Formula, Symmetry, System, measured, Method, Remark, Result
CuAlSSe, "Cc, monoclinic", -, -, PBEsol, -, hole effective mass (harmonic mean over directions) 0.447 m₀
Li2GeO3, "Cmc2_1, orthorhombic", ε_biax = -0.5% in the (010) plane, -, r2SCAN, doubtful, hole effective mass (harmonic mean over directions) 2.769 m₀
HfTiSe4, P21/m, -, -, PBEsol+U, doubtful, hole effective mass (harmonic mean over directions) 0.609 m₀
CaMgSnO4, "I4mm, tetragonal", -, -, mBJ, doubtful, hole effective mass (harmonic mean over directions) 1.596 m₀
LuTaO4, "Cmmm, orthorhombic", -, -, r2SCAN, doubtful, hole effective mass (harmonic mean over directions) 2.147 m₀
Na3BaLuSe4, "P-43m, cubic", uniaxial strain ∥ [001]: +1.5%, -, PBEsol, -, "hole effective mass (harmonic mean over directions) 1.158 m₀; strain-induced change in total energy 0.549 meV atom⁻¹; uniaxial stress (+ tensile, − compressive) 0.401 GPa"
ZnPtO3, "Cmcm, orthorhombic", -, -, mBJ, doubtful, hole effective mass (harmonic mean over directions) 1.787 m₀
WMoS2Se2, Pm, -3% biaxial strain in the (001) plane, -, LDA, -, hole effective mass (harmonic mean over directions) 0.961 m₀
BaSrTi2O6, "Amm2, orthorhombic", -, -, PBE, doubtful, hole effective mass (harmonic mean over directions) 1.372 m₀
PbHgZn2Te4, "Cm, monoclinic", -, -, PBE, -, hole effective mass (harmonic mean over directions) 0.262 m₀
Mg6S5Se, "P3m1, trigonal", ε_biax = +2% in the (10-10) plane, -, PBEsol, -, hole effective mass (harmonic mean over directions) 0.655 m₀; strain-induced change in total energy 4.456 meV atom⁻¹; direction-averaged in-plane stress σip (positive for tension) 1.560 GPa
Na4ZrCO6, "C2, monoclinic", ε_biax = +3% in the (010) plane, -, LDA, doubtful, hole effective mass (harmonic mean over directions) 4.366 m₀
perovskite KTaO3, -, -, -, LDA, doubtful, hole effective mass (harmonic mean over directions) 1.396 m₀
Cs2SnBrClI4, "I4mm, tetragonal", -, -, MS2, doubtful, hole effective mass (harmonic mean over directions) 0.869 m₀
Pb6S3SeTe2, C2/m, +0.5% biaxial strain in the (100) plane, -, PBE, doubtful, hole effective mass (harmonic mean over directions) 0.150 m₀
CrSbO4, "Cmcm, orthorhombic", -, -, r2SCAN, not the ground state; doubtful, hole effective mass (harmonic mean over directions) 1.886 m₀
chalcopyrite ZnGeP2, "I-42d, tetragonal", -, "hole mass = 0.5 m_e (260 to 430 K, transport)", RPBE, -, hole effective mass (harmonic mean over directions) 0.201 m₀
ScGaAlN3, P3m1, -, -, GLLB-SC, -, hole effective mass (harmonic mean over directions) 0.780 m₀
CsCl-type RbBr, Pm-3m, +2.25% uniaxial strain along [110], -, PBEsol, doubtful, hole effective mass (harmonic mean over directions) 1.103 m₀
Ti2N2O, Cmc21, -, -, LDA+U, doubtful, hole effective mass (harmonic mean over directions) 2.141 m₀
Cd2WMoO8, "P2, monoclinic", uniaxial strain ∥ [001]: -2.4%, -, PBE, doubtful, hole effective mass (harmonic mean over directions) 1.150 m₀
BaSrHf2O6, Amm2, -1% biaxial strain in the (001) plane, -, LDA, -, hole effective mass (harmonic mean over directions) 1.182 m₀; strain-induced change in total energy 3.408 meV atom⁻¹; direction-averaged in-plane stress σip (positive for tension) -3.801 GPa
Bi2SbAsSe3Te3, -, 2D sheet, -, PBEsol, doubtful, hole effective mass (harmonic mean over directions) 0.487 m₀
α-LiAlO2, R-3m, +0.75% biaxial strain in the (0001) plane, -, PBE, -, hole effective mass (harmonic mean over directions) 1.781 m₀
ZrTi3O8, "Cm, monoclinic", -, -, vdW-DF-C09, -, hole effective mass (harmonic mean over directions) 2.721 m₀
ScPb2NbO6, "Pmm2, orthorhombic", -, -, PBEsol, doubtful, hole effective mass (harmonic mean over directions) 0.544 m₀
Y2O3, "R-3c, rhombohedral", ε_biax = -0.75% in the (0001) plane, -, PBE, doubtful, hole effective mass (harmonic mean over directions) 1.990 m₀
MgZn4S5, "R3m, rhombohedral", "under biaxial strain of +3% in the (0001) plane, other dimensions fixed", -, PBE+D4, -, hole effective mass (harmonic mean over directions) 0.456 m₀
schuetteite (Hg3SO6), "P3_121, trigonal", ε_biax = +2.4% in the (0001) plane, -, rev-vdW-DF2, doubtful: the gap is so narrow that the bands may be inverted, hole effective mass (harmonic mean over directions) 1.879 m₀
Si5Ge3, "P-43m, cubic", ε_biax = -2.4% in the (111) plane, -, PBE, doubtful: the gap is so narrow that the bands may be inverted, hole effective mass (harmonic mean over directions) 0.186 m₀
Li4ClI3, P3m1, -, -, LDA, -, hole effective mass (harmonic mean over directions) 0.800 m₀; arithmetic mean of the Voigt and Reuss shear moduli 4.89 GPa; Hill-averaged Young's modulus 13.37 GPa; elastic modulus C11 22.76 GPa; elastic modulus C12 17.49 GPa
AlIn3O6, "R-3, rhombohedral", ordered R3 structure with 12% unlike-atom pairs, -, r2SCAN, doubtful, hole effective mass (harmonic mean over directions) 1.422 m₀